Computed values

NiAgF2 (11-20) surface [R-3m], 7.3 Å film by r2SCAN meta-GGA -> net magnetic moment μ 0.47 μ_B/atom
Ir2Ni (100) surface [Immm], 12.1 Å film by LDA (VWN) -> DOS within ~0.2 eV of EF 1.378 states/eV per atom
Mo2AlC [R3m] by r2SCAN+SOC -> DOS within ~0.2 eV of EF 0.519 states/eV per atom, Fermi velocity averaged over the Fermi surface 4.442 10⁵ m/s
Mg6Cd2Zn4Te3S9 [Pm] by DFT (PBEsol) -> average bond length from S to its 4 closest atoms 2.453 Å, average bond length from Te to its 4 closest atoms 2.666 Å
TiFePt2 [I4/mmm] by HSE06 hybrid DFT -> calculated Eg 0.00 eV
PtSe2Br2 [C2/m], 2D sheet, 1 layer by HSE06+D3 -> calculated Eg 1.29 eV
K4Cu2SbBi [Amm2] by PET-OMAD-S (machine-learned potential) -> ΔEf -0.24 eV atom⁻¹
InGa5AlSb7 [Cm], neutral Al self-interstitial, 42-atom cell by r2SCAN meta-GGA -> maximum host-atom displacement 2.691 Å
BaSi2 (barium disilicide) [P6/mmm], (10-11) slab, 11.6 Å film by HSE06 hybrid DFT -> calculated Eg 0.00 eV; vs observed: bulk BaSi2 (orthorhombic): band gap = 1.3 eV (polycrystal, resistivity vs temperature)
In5AlAs6 [C2], Sn dopant on an Al site, 1 in 4 by HSE06 hybrid DFT -> calculated max. energy gap near EF 0.496 eV, calculated HOMO-LUMO energy gap ΔEHL 0.000 eV
BeZn3S4 (100) surface [I-42m], 7.8 Å film by DFT (PBEsol) -> EA 5.14 eV
Ti3CoPd2 [P4/mmm], neutral Ti on the Pd site, 24-atom cell by AM05 -> DOS within ~0.4 eV of EF 1.244 states/eV per atom, maximum atom-resolved spin moment 0.002 μ_B
Mn3Ga4 [R-3m] by r2SCAN meta-GGA -> net magnetic moment μ 1.20 μ_B/atom
La3Co2Sn7 [P2/m], neutral Sn on the Co site, 24-atom cell, from the pure elements by HSE06 hybrid DFT (remark: doubtful: it includes the strain energy of another functional's geometry) -> E_form 1.18 eV
Mg5Cd3S8 [P-4], Au substituting for Cd (site 1 of 2), 1 in 6 by DFT-LDA (remark: doubtful: the moment doesn't fit the electron count, so bands are partly filled on this k-mesh) -> total spin magnetic moment of the cell 0.841 μ_B, maximum atom-resolved spin moment 0.229 μ_B
Nb4Mo3Ir [Pmmm] by BLYP -> calculated Eg 0.00 eV